Calculated properties

Task: estimate the PBE0-D3(BJ)//ωB97X-D3(BJ) result for the gas-phase dissociative electron attachment e⁻ + NiCl2(NH3) → NiCl(NH3) + Cl⁻ (remark: not checked against measurements).
Answer: thermochemical onset at 0 K -0.17 eV

Q: What does HSE06-D3(BJ)//r2SCAN+rVV10 give for the reaction O-H* + (O)2GaEt* → (O)3Ga* + C2H6 (later ligand exchange; following O-H* + GaEt3 → O-GaEt2* + C2H6 and then O-H* + O-GaEt2* → (O)2GaEt* + C2H6; the grafted Ga is bonded to two O of the surface) on amorphous SiO₂ surface bearing 4.1 OH groups per nm² (cell cross-section 1.45 nm² parallel to the surface) (remark: r2SCAN+rVV10 missed its lab check on barriers; may be largely strain; one patch of a glass that a learned potential made)?
A: The ΔE‡ is 1.94 eV and the reverse activation barrier measured from the adsorbed final state is 1.18 eV.

Task: estimate the DD-PBE0 result for nitrogen substituting for oxygen in amorphous InGaZnO₄ (at an O site originally bonded to Ga at 1.93 Å, Zn at 1.95 Å, Ga at 1.97 Å) (remark: a learned potential made the glass; not checked against measurements, and a related check on crystals missed; a single hole may be bound too weakly; one site in one model; includes a lasting rearrangement of the glass).
Answer: E_CBM - E(0/+1) 1.37 eV and E(0/+1) - E_VBM 2.23 eV

Q: What does r2SCAN ΔSCF on r2SCAN+rVV10 geometries give for a surface N atom (bonded to 2 H and Al, and to Al of the adsorbate; donating 2 H bonds to N; level with the adsorbate-free surface's top heavy atom; one of 2 alike) beside the adsorbed product of the step N-H* + AlBr3 → N-AlBr2* + HBr on AlN(101̄0) with 1 ML of NH₂ on Al and 1 ML of H on N (1 ML = one per top-layer atom of that element) (coverage = 1.08/nm2) (remark: its lab check passed, but had no case like this; the product may have lower forms)?
A: The EB(N 1s) (adsorbate-free surface E_vac = 0, calibrated to one experimental line) is 402.36 eV, the N 1s relative binding energy (substrate line set to zero) is 1.50 eV, the initial-state contribution to the N 1s core-level shift relative to the substrate peak is 0.60 eV and the relaxation contribution to the N 1s chemical shift with respect to the substrate peak is 0.90 eV.

Task: estimate the RPBE//rev-vdW-DF2 result for SiHCl₃ adsorbate on IrSi(011) with Si termination, indexed with axes b < a < c (remark: the same calculation in rev-vdW-DF2 missed its lab check).
Answer: adsorption energy E_ads (negative = bound) 0.25 eV and E_f [HCl(g)/SiH₄(g)/H₂(g) reference] -1.89 eV

Q: What does ωB97X-D3(BJ) give for gaseous YCl3(SMe2) (name: trichloro(dimethyl sulfide)yttrium)?
A: The maximum Cl-Y-S angle is 95 °.

Q: What does r2SCAN+rVV10 give for the reaction Ge-O + H2O → Ge-OH + H-O of one molecule with one Ge-O bond in glassy GeO₂ (single typical site: bond length 1.75 Å, Ge under attack with 4 O neighbors, departing O with 2 Ge neighbors and a bond angle of 132°) (remark: not checked against measurements; a learned potential made the glass; other bonds change too)?
A: The E(pre-reaction complex) − E(empty glass) − E(free molecule) is -0.66 eV.

Q: What does r2SCAN+rVV10//rev-vdW-DF2 give for C₂H₂* → 2 CH* on C-precovered Rh(111) (4.0 C/nm²) (1.01 nm² of surface per periodic cell) (remark: the same calculation in rev-vdW-DF2 missed its lab check on clean surfaces' barriers; the barrier may be far too high, as the top wasn't joined to the reactant; no saddle, as the path falls straight to the products; the slab's lower magnetic state isn't used)?
A: The barrier along the proposed path, relative to the adsorbed reactant is 0.74 eV and the energy of the highest point on the proposed reaction path with respect to the isolated adsorbed products is 0.98 eV.

Task: estimate the scalar-relativistic LDA result for the isolated neutral Os–Pb diatomic system (lowest-energy electronic solution found, vs. two non-interacting atoms) (remark: not checked against measurements).
Answer: interaction potential at an internuclear distance of 0.45 Å 8123.0 eV, interaction potential at an internuclear distance of 0.5 Å 5632.0 eV, interaction potential at an internuclear distance of 0.6 Å 2922.7 eV, interaction potential at an internuclear distance of 0.7 Å 1633.1 eV, interaction potential at an internuclear distance of 0.8 Å 952.6 eV and interaction potential at an internuclear distance of 0.9 Å 575.0 eV

Q: What does rev-vdW-DF2 give for atomic Cl adsorbed on Si-terminated tetragonal MoSi2(112) precovered with 4.8 Cl per nm² (1.24 nm² of surface per periodic cell) (remark: the surface itself rearranges; the layer rearranges into a higher form than its reference, and a lower one may exist)?
A: The Bader charge on the adsorbate (net) is -0.72 e, the work function change upon adsorption, ΔΦ is -0.16 eV and the harmonic ν_max of the adsorbate is 324 1/cm.

Q: What does rev-vdW-DF2 give for a single Ni adatom on bare tetragonal W2N(001), of the β-Mo2N type (remark: the same calculation in r2SCAN+rVV10 missed its lab check on barriers; the adatom is metastable, as it's lower once it enters or rearranges the surface; the surface is metastable, as it has a lower form)?
A: The hopping diffusion barrier E_hop along the lowest-barrier direction is 1.063 eV and the activation energy for surface diffusion by hopping, second-lowest-barrier direction is 1.108 eV.

Q: What does PBE0-D3(BJ)//ωB97X-D3(BJ) give for the gas-phase dissociation TeCl(SMe) → TeCl + SMe (remark: not checked against measurements)?
A: The bond dissociation energy at 0 K is 2.25 eV.